Computed values

HSE06 run on MgSe [P42/mnm] finished: calculated band gap = 3.61 eV; vs measured: MgSe (zinc blende, F-43m): band gap 4.05 eV (300 K)